| Compound | System | Method | Remark | Result |
|---|---|---|---|---|
| the reaction Mo(N(CH3)2)4* → Mo(CH3NCH2)(N(CH3)2)3* + H* on Mo(321) precovered with 10.8 O per nm² | 1.67 nm² cell | harmonic transition-state theory on optB88-vdW//rev-vdW-DF2 | the same calculation in rev-vdW-DF2 missed its lab check on clean surfaces' barriers; the layer rearranges into a higher form than its reference, and a lower one may exist; may be too fast, as any rise to the separated fragments isn't counted | log10(kf/s⁻¹) at 200 °C 7.3; log10(kf/s⁻¹) at 300 °C 8.2; log10(kf/s⁻¹) at 400 °C 8.9; log10 γ (reaction probability per gas-phase collision with the surface, no blocking by the layer, 300 °C) 0.0 |
| CH2CCHCHCHCCH* → CHCCHCHCHCCH* + H* on Rh(100) | - | harmonic transition-state theory on rev-vdW-DF2 | this method missed its lab check on barriers | log10(kf/s⁻¹) at 200 °C 11.2; log10(kf/s⁻¹) at 300 °C 11.5; log10(kf/s⁻¹) at 400 °C 11.8; log10 of the backward rate constant in site⁻¹ s⁻¹ at 300 °C and unit coverages 6.9; log10 of the reactive sticking coefficient at 300 °C 0.0 |
| bond-breaking step Al(CH3)2Cl2* → Al(CH3)Cl2* + CH3* on the Al/Cu-terminated (101) slab of θ-CuAl2 | - | harmonic transition-state theory on r²SCAN+rVV10//rev-vdW-DF2 | the same calculation in rev-vdW-DF2 missed its lab check on barriers; DFT didn't follow the whole path | log10(kf/s⁻¹) at 200 °C 5.6; log10(kf/s⁻¹) at 300 °C 6.7; log10(kf/s⁻¹) at 400 °C 7.5; log10 of the backward rate constant in site⁻¹ s⁻¹ at 300 °C and unit coverages 1.9 |
| the reaction CH3CH2I* → CH2CH2I* + H* on Ru(0001) precovered with 11.8 F per nm² | 1.02 nm² cell | harmonic transition-state theory on RPBE//rev-vdW-DF2 | the barrier may be far too high, as the path may not begin at the reactant's lowest pose | log10(kf/s⁻¹) at 200 °C -15.6; log10(kf/s⁻¹) at 300 °C -10.9; log10(kf/s⁻¹) at 400 °C -7.5; log10 of the backward rate constant in site⁻¹ s⁻¹ at 300 °C and unit coverages 11.6; log10 γ (reaction probability per gas-phase collision with the surface, no blocking by the layer, 300 °C) -26.0 |
| H loss from adsorbed Ni(CH2CHCH2)2 to give Ni(CH2CHCH2)(CH2CHCH)* and H* on the Al/Ni termination of NiAl(110) after preadsorption of 5.3 C2H5/nm² | lateral cell area: 0.94 nm² | harmonic transition-state theory on r²SCAN+rVV10//rev-vdW-DF2 | the same calculation in rev-vdW-DF2 missed its lab check on clean surfaces' barriers; the layer has a lower arrangement that the search missed; the layer rearranges into a higher form than its reference, and a lower one may exist; may be too fast, as any rise to the separated fragments isn't counted | log10(kf/s⁻¹) at 200 °C -2.7; log10(kf/s⁻¹) at 300 °C -0.3; log10(kf/s⁻¹) at 400 °C 1.5; log10 γ (reaction probability per gas-phase collision with the surface, no blocking by the layer, 300 °C) -11.6 |
| reaction Ir(EtCp)(cod)* + H* → Ir(cod)* + EtCpH* on Ir(211) precovered with 5.5 H per nm² | 1.82 nm² cell, EtCpH: 1-ethylcyclopentadiene, cod: 1,5-cyclooctadiene | harmonic transition-state theory on RPBE//rev-vdW-DF2 | an adsorbate's ring lies on the surface, and has nearly left its metal; the barrier may be far too high, as the path may not begin at the reactant's lowest pose; the barrier may be too low, as DFT didn't follow the whole path; only an estimate, as no saddle converged; may be too fast, as any rise to the separated fragments isn't counted | log10(kf/s⁻¹) at 200 °C, per site at unit coverages 1.4; log10(kf/s⁻¹) at 300 °C, per site at unit coverages 4.0; log10(kf/s⁻¹) at 400 °C, per site at unit coverages 5.8 |
| cleavage of MoOCl4* into MoCl4* + O* on a tetragonal MoSi2(112) slab terminated by Si and pre-covered by 6.5 CH3 per nm² | lateral cell area: 1.24 nm² | harmonic transition-state theory on optB88-vdW//rev-vdW-DF2 | the same calculation in rev-vdW-DF2 missed its lab check on clean surfaces' barriers; the surface itself rearranges; the layer rearranges into a higher form than its reference, and a lower one may exist; an adsorbed state may be short-lived; the layer has a lower arrangement that the search missed; the saddle has no imaginary mode on a rigid slab; may include a further rebuilding of the surface; may be too fast, as any rise to the separated fragments isn't counted | log10(kf/s⁻¹) at 200 °C -1.5; log10(kf/s⁻¹) at 300 °C 1.1; log10(kf/s⁻¹) at 400 °C 3.0 |
| CH2C(CH2)NC(CH2)N* → CH2C(CH2)N* + CH2CN* on the Ni/Si-terminated NiSi(010) surface (b < a < c) | - | harmonic transition-state theory on RPBE//rev-vdW-DF2 | the surface itself rearranges; the barrier may be too low, as DFT didn't follow the whole path | log10(kf/s⁻¹) at 200 °C 6.2; log10(kf/s⁻¹) at 300 °C 7.6; log10(kf/s⁻¹) at 400 °C 8.5 |
| reaction Hf(CH3)2Cp2* + H* → Hf(CH3)Cp2* + CH4* on Si-terminated HfSi(210) (axes b < c < a) | - | harmonic transition-state theory on optB88-vdW//rev-vdW-DF2 | the same calculation in rev-vdW-DF2 missed its lab check on barriers; the saddle is only one stage's, and another may be higher; DFT didn't follow the whole path | log10(kf/s⁻¹) at 200 °C, per site at unit coverages -3.4; log10(kf/s⁻¹) at 300 °C, per site at unit coverages -0.5; log10(kf/s⁻¹) at 400 °C, per site at unit coverages 1.6; log10 of the backward rate constant in site⁻¹ s⁻¹ at 300 °C and unit coverages -7.3 |
| the reaction CH3N* → CH2N* + H* on Co/Si-terminated CoSi2(110) | - | harmonic transition-state theory on optB88-vdW//rev-vdW-DF2 | the same calculation in rev-vdW-DF2 missed its lab check on barriers | log10(kf/s⁻¹) at 200 °C 0.1; log10(kf/s⁻¹) at 300 °C 2.2; log10(kf/s⁻¹) at 400 °C 3.6; log10 of the backward rate constant in site⁻¹ s⁻¹ at 300 °C and unit coverages 8.4 |
| CH2CH2N(CH2)CH2(a) → CH2CH2NCH2(a) + CH2(a) at the Al-terminated Ni2Al3(10-11) surface | - | harmonic transition-state theory on optB88-vdW//rev-vdW-DF2 | the same calculation in rev-vdW-DF2 missed its lab check on barriers | log10(kf/s⁻¹) at 200 °C -0.7; log10(kf/s⁻¹) at 300 °C 1.9; log10(kf/s⁻¹) at 400 °C 3.7; log10 of the backward rate constant in site⁻¹ s⁻¹ at 300 °C and unit coverages -4.8 |
| bond scission in adsorbed CHOH yielding HCO* + H* on the Si/Ti-terminated (131) plane of the C54 polymorph of TiSi2 (Miller indices for a < b < c) | - | harmonic transition-state theory on rev-vdW-DF2 | this method missed its lab check on barriers | log10(kf/s⁻¹) at 200 °C 8.6; log10(kf/s⁻¹) at 300 °C 9.3; log10(kf/s⁻¹) at 400 °C 9.8; log10 of the backward rate constant in site⁻¹ s⁻¹ at 300 °C and unit coverages 1.5 |
| the reaction C2H5* → CH3CH* + H* on Al-terminated D023-ZrAl3(110) | - | harmonic transition-state theory on rev-vdW-DF2 | this method missed its lab check on barriers | log10(kf/s⁻¹) at 200 °C 0.8; log10(kf/s⁻¹) at 300 °C 2.8; log10(kf/s⁻¹) at 400 °C 4.3; log10 of the backward rate constant in site⁻¹ s⁻¹ at 300 °C and unit coverages 1.5 |
| CH3CHCHC(CH3)O* → CH3CCHC(CH3)O* + H* step on the (001) face of Al/Cu-terminated η2-CuAl, indexed with b < c < a | - | harmonic transition-state theory on optB88-vdW//rev-vdW-DF2 | the same calculation in rev-vdW-DF2 missed its lab check on barriers | log10(kf/s⁻¹) at 200 °C 0.0; log10(kf/s⁻¹) at 300 °C 2.4; log10(kf/s⁻¹) at 400 °C 4.1; log10 of the backward rate constant in site⁻¹ s⁻¹ at 300 °C and unit coverages 8.7; log10 of the reactive sticking coefficient at 300 °C 0.0 |
| reaction Ru(dmbd)(CO)3* → Ru(CH3C(CH)C(CH2)CH3)(CO)3* + H* on Al/Ru-terminated RuAl(110) | dmbd: 2,3-dimethylbutadiene | harmonic transition-state theory on r²SCAN+rVV10//rev-vdW-DF2 | the same calculation in rev-vdW-DF2 missed its lab check on barriers; the slab's lower magnetic state isn't used | log10(kf/s⁻¹) at 200 °C 11.5; log10(kf/s⁻¹) at 300 °C 11.9; log10(kf/s⁻¹) at 400 °C 12.1; log10 of the backward rate constant in site⁻¹ s⁻¹ at 300 °C and unit coverages 0.7; log10 of the reactive sticking coefficient at 300 °C 0.0 |
| *Hf(NH)Cl + *H → *Hf(NH) + *HCl on the mixed Hf/N-terminated HfN(100) surface | - | harmonic transition-state theory on RPBE//rev-vdW-DF2 | freeing the products takes more than this barrier; the path's real top is probably higher; only an estimate, as no saddle converged; a reactant or product has no intact minimum | log10(kf/s⁻¹) at 200 °C, per site at unit coverages -17.8; log10(kf/s⁻¹) at 300 °C, per site at unit coverages -12.2; log10(kf/s⁻¹) at 400 °C, per site at unit coverages -8.2 |
| O* + HF* → F* + OH* on Pt(111) | - | harmonic transition-state theory on r²SCAN+rVV10//rev-vdW-DF2 | the same calculation in rev-vdW-DF2 missed its lab check on barriers | log10(kf/s⁻¹) at 200 °C, per site at unit coverages 6.0; log10(kf/s⁻¹) at 300 °C, per site at unit coverages 6.9; log10(kf/s⁻¹) at 400 °C, per site at unit coverages 7.6 |